First-principles data

We ran rev-vdW-DF2 on the step Si$_2$H$_6$* + Br* → SiH$_3$SiH$_2$* + HBr* on TaSi$_2$(10-12) with Si termination and found that its breaking Si-H bond distance at the TS is 2.69 Å, its transition-state H–Br distance for the bond being formed is 1.77 Å, its ν‡ (magnitude of the imaginary frequency, fixed slab) is 708 cm⁻¹, its Q$_{ads}$^TS (Bader, net) is -0.68 e and its ZPE correction to E$_a$,fwd is -0.11 eV. We ran rev-vdW-DF2 on the reaction SiHCl2* → SiCl2* + H* on Si/Ti-terminated C54-TiSi2(131) (axes a < b < c) (remark: the barrier may be too low, as DFT didn't follow the whole path) and found that its breaking Si-H bond distance at the TS is 2.21 Å, its ν‡ (magnitude of the imaginary frequency, fixed slab) is 626 cm⁻¹, its Q$_{ads}$^TS (Bader, net) is -0.92 e and its ZPE correction to E$_a$,fwd is -0.08 eV. We ran rev-vdW-DF2 on the reaction cyclo[CH(SiH)CHCHCHCH]* → cyclo[CH(Si)CHCHCHCH]* + H* on Si-terminated hexagonal MoSi2(10-11) and found that its breaking Si-H bond distance at the TS is 1.88 Å, its ν‡ (magnitude of the imaginary frequency, fixed slab) is 162 cm⁻¹, its Q$_{ads}$^TS (Bader, net) is -1.44 e and its ZPE correction to E$_a$,fwd is -0.06 eV. We ran rev-vdW-DF2 on SiHF$_2$(ads) → SiF$_2$(ads) + H(ads) on the Mo(110) surface and found that its breaking Si-H bond distance at the TS is 2.04 Å, its ν‡ (magnitude of the imaginary frequency, fixed slab) is 325 cm⁻¹, its Q$_{ads}$^TS (Bader, net) is -0.67 e and its ZPE correction to E$_a$,fwd is -0.07 eV.